According to HSE, melt-quenched amorphous Si-Y-Al-La-O-N (cation ratio Si:Y:Al:La = 67:12:11:10, N/(N+O) = 0.11) (remark: a learned potential made the glass) has a calculated band gap E$_g$ including band-tail states of 4.733 eV.
According to HSE, melt-quenched amorphous SiAlLaO$_x$ (Si:Al:La = 62:33:5) (remark: a learned potential made the glass) has a calculated band gap E$_g$ including band-tail states of 5.853 eV.
According to HSE, melt-quenched amorphous Si-Ti-O-N (cation ratio Si:Ti = 95:5, N/(N+O) = 0.3) (remark: a learned potential made the glass) has a calculated band gap E$_g$ including band-tail states of 3.361 eV.
According to HSE, melt-quenched amorphous Si-Y-Al-O-N (cation ratio Si:Y:Al = 49:42:9, N/(N+O) = 0.1) (remark: a learned potential made the glass) has a calculated band gap E$_g$ including band-tail states of 4.980 eV.